Simulation summary

[MACE-MPA-0 (machine-learned potential)] AuSn8Sb (space group C222): average volume per atom = 28 Å³ per atom
[PBE] ordered Sn0.3Ge0.4Si0.3 (space group Cm): a = 13.88 Å, lattice parameter b = 4.205 Å, unit-cell parameter c = 10.29 Å, theoretical density = 4.636 g/cc, mean nearest-neighbour distance = 2.523 Å, lattice parameter β (conventional cell) = 119.4 °
[MACE-MPA-0 (machine-learned potential)] lonsdaleite-type Sn: compression modulus = 39 GPa; vs measured: Sn (β, I41/amd): bulk modulus 58.2 GPa (293 K)
[LAK] TaSiC2 (space group P3m1), 12% unlike-species pairs, P3m1 ordering: density of states N(E) averaged over approximately EF ± 0.4 eV = 0.203 states/eV per atom
[PW91] ordered AlSb0.5As0.5 (space group P-4m2): calculated VBM–CBM gap = 0.7 eV
[PBE] Mo2ReS6 (space group P3m1), at 2 GPa: calculated VBM–CBM gap = 0.0 eV
[LDA] wurtzite CdTe (space group P63mc), -1% equibiaxial strain in (0001): hole conductivity effective mass (directional harmonic mean) = 0.164 m_0, E_strained − E_unstrained = 1.625 meV atom⁻¹, mean in-plane normal stress in the tension-positive convention = -0.786 GPa; vs measured: unstrained CdTe (F-43m): hole mass 0.72 m_e
[PBEsol] ordered Sn0.25Ge0.125Si0.625 (space group Cm), +2% uniaxial strain parallel to [100]: a = 15.33 Å, lattice parameter b = 4.030 Å, unit-cell parameter c = 6.978 Å, theoretical density = 3.932 g/cc, mean nearest-neighbour distance = 2.443 Å, distance from silicon to the closest atom in its first coordination shell = 2.389 Å